According to PBEsol at r²SCAN's lattice, a vacant O site complexed with a Si-on-Hf antisite in hafnon (hafnium(IV) silicate) (charge +2, Cs symmetry) has a mean distance from Si to 6 O neighbours (for the defect's Si, 96-site cell) of 1.880 Å.